Computed values

r²SCAN-D4//PBE0-D3(BJ) predicts that the gas-phase reaction Te(nPr)2 → TeH(nPr) + propene (remark: not checked against measurements) has a ΔH(298 K) of reaction of 88.7 kJ/mol. CCSD(T)//PBE0-D3(BJ) gives the gas-phase reaction SnEt2 → SnHEt + C2H4 (remark: not checked against measurements) a ΔH(298 K) of reaction of 106.8 kJ/mol. CCSD(T)//PBE0-D3(BJ) predicts that the gas-phase reaction Mo(OMe)4 → MoH(OMe)3 + HCHO (remark: not checked against measurements; a ground state's spin is unsure) has a ΔH(298 K) of reaction of 140.2 kJ/mol. CCSD(T)//ωB97X-D3(BJ) gives the gas-phase ligand-exchange reaction ScCl3 + SiH(CH3)3 → ScHCl2 + SiCl(CH3)3 (remark: not checked against measurements) a molar reaction enthalpy Δ_rH at T = 298 K of 111.7 kJ/mol. r²SCAN-D4//ωB97X-D3(BJ) predicts that the gas-phase reaction Hf(CH3)2Cp2 + Si(OH)2(OSiH3)2 → Hf(OSi(OH)(OSiH3)2)(CH3)Cp2 + CH4 (second reactant: a molecular model of a geminal silanol; surface modeled: silica) (remark: not checked against measurements) has a molar reaction enthalpy Δ_rH at T = 298 K of -207.6 kJ/mol. PBE0-D3(BJ)//ωB97X-D3(BJ) predicts that the gas-phase abstraction Ir(EtCp)(chd) + OH → Ir(cyclo[CH2CHCHCHCHCH])(EtCp) + H2O (chd: 1,3-cyclohexadiene) (remark: the same calculation in ωB97M-V missed its lab check on transition metals' reaction enthalpies) has a molar reaction enthalpy Δ_rH at T = 298 K of -116.8 kJ/mol. PBE0-D3(BJ)//ωB97X-D3(BJ) gives the gas-phase ligand-exchange reaction HfI4 + Si2H6 → HfHI3 + SiH3SiH2I (remark: not checked against measurements) a molar reaction enthalpy Δ_rH at T = 298 K of 110.8 kJ/mol. PBE0-D3(BJ) predicts that the gas-phase reaction RhBr3 + SiH4 → RhHBr2 + SiH3Br (remark: not checked against measurements; a ground state's spin is unsure) has a ΔH(298 K) of reaction of -53.9 kJ/mol and a ΔrS(298 K, 1 bar) of 25 J/(mol K). CCSD(T)//PBE0-D3(BJ) gives the gas-phase reaction PH2(SMe) → PH + MeSH (remark: not checked against measurements) a ΔH(298 K) of reaction of 220.2 kJ/mol. CCSD(T)//ωB97X-D3(BJ) predicts that the gas-phase reaction Al(CH3CH(CH3)O)(CH3)2 + SiH(NH2)3 → AlH(CH3CH(CH3)O)(CH3) + Si(CH3)(NH2)3 (second reactant: a molecular model of a hydride on nitride; surface modeled: silicon nitride) (remark: not checked against measurements; the pair has a much lower bound form, so the molecule may stay on the site instead) has a molar reaction enthalpy Δ_rH at T = 298 K of -3.3 kJ/mol. PBE0-D3(BJ) gives the gas-phase reaction Ta(CH3O)5 → Ta(CH3O)3(HCHO) + CH3OH (remark: not checked against measurements) an enthalpy change for the reaction at 298 K of 180.1 kJ/mol and an entropy change of the reaction at 298 K and 1 bar of 160 J/(mol K). PBE0-D3(BJ) predicts that the gas-phase reaction S(OMe)2 → SH(OMe) + HCHO (remark: not checked against measurements) has a ΔH(298 K) of reaction of 49.2 kJ/mol and a ΔrS(298 K, 1 bar) of 163 J/(mol K). PBE0-D3(BJ) predicts that the gas-phase reaction TiBr4 + NH3 → TiBr3(NH2) + HBr (remark: not checked against measurements) has a ΔH(298 K) of reaction of 65.2 kJ/mol and a ΔrS(298 K, 1 bar) of 32 J/(mol K). ωB97M(2)//PBE0-D3(BJ) predicts that the gas-phase reaction CH3C(CH2)NCH2 → CH3CCH2 + CH2N (remark: not checked against measurements) has an enthalpy change for the reaction at 298 K of 362.5 kJ/mol. PW6B95-D3(BJ)//ωB97X-D3(BJ) gives H + HfI4 → HI + HfI3 (abstraction, gas phase) (remark: the same calculation in ωB97M-V missed its lab check on transition metals' reaction enthalpies; strong spin-orbit coupling is left out) a molar reaction enthalpy Δ_rH at T = 298 K of 59.3 kJ/mol. CCSD(T)//PBE0-D3(BJ) predicts that the gas-phase reaction CrO2Cl2 + HF → CrO2FCl + HCl (remark: not checked against measurements; the program warned about an electronic state) has a ΔH(298 K) of reaction of 14.0 kJ/mol.